Simulation summary

PBEsol gives Mn2MgSSe2 [#44] (remark: not the ground state) a lowest optical phonon at the zone centre (negative if imaginary) of 53.76 cm⁻¹.
PET-OMAD-S (machine-learned potential) predicts that Hg3PI3 [#6] has a lowest optical phonon at the zone centre (negative if imaginary) of 17.46 cm⁻¹.
r²SCAN+SOC gives PtCo2 [#164] a net magnetic moment of 1.33 μB/atom.
PET-OMat-S (machine-learned potential) predicts that PbV4C2As [#187] has a shear modulus (Hill average) of 87.39 GPa, a Young's modulus (Hill average) of 218.5 GPa, an elastic constant C11 of 274.4 GPa, an elastic constant C12 of 94.84 GPa, an elastic constant C13 of 76.61 GPa and an elastic constant C33 of 267.0 GPa.
PET-OMat-S (machine-learned potential) gives Ta3MnO8 [Cm] (remark: not the ground state; without LO-TO splitting) a highest zone-center phonon frequency of 891 cm-1.
PBEsol gives CoTiGe [#194] a density of states within about 0.2 eV of the Fermi level of 0.822 states/eV per atom and an energy relative to the P-62m structure of 53.72 meV/atom.
HSE06 gives Co6IrCu2Ru6 [#8] (remark: not the ground state) a calculated band gap of 0.00 eV.
PBEsol predicts that Al2CuNiIr2 [#99] has a volume of 12.6 Å³/atom.